First-principles data

Y11Fe12C18 (211) in #217 by r²SCAN -> surface formation energy 1.98 J/m^2
TlBi2SbTe2I6 in C2, (112) surface by r2SCAN+rVV10 -> surface formation energy 0.21 J/m^2
Li2Cd3GeTe3Se3 in P1, (110) surface by r²SCAN -> surface formation energy 0.29 J/m^2
BaCdTe2 (011) in #14 by r²SCAN -> surface formation energy 0.31 J/m^2
V2Mo3 (11-20) in #166 by r²SCAN -> surface formation energy 3.01 J/m^2
PbSe3 in P-421m, (211) surface by r2SCAN+rVV10 -> surface formation energy 0.40 J/m^2
Be2GeN2 (310) in #36 by r²SCAN -> surface formation energy 1.45 J/m^2
Ti3Mn3GaGe2 (20-21) in #189 by r²SCAN -> surface formation energy 1.84 J/m^2
Al3SbTe3 (133) in #38 by r2SCAN+rVV10 -> surface formation energy 0.45 J/m^2
TiSnO4 (101) in #119 by r²SCAN -> surface formation energy 0.88 J/m^2
CaB2C16 (001) in #12 by r²SCAN -> surface formation energy 0.43 J/m^2
ScZn3 (211) in #221 by r²SCAN -> surface formation energy 1.21 J/m^2
Na2BiSbSe4 (120) in #14 by r²SCAN -> surface formation energy 0.27 J/m^2
LaLu(BO3)2 (01-1) in #2 by r²SCAN -> surface formation energy 0.74 J/m^2
V6MnFe3 (01-15) in #166 by r²SCAN -> surface formation energy 2.53 J/m^2
α-Zr (10-12) in #194 by r2SCAN+D4 -> surface formation energy 1.91 J/m^2 [experiment: Zr (α (hcp), P63/mmc): mean surface energy 1.9 J/m²]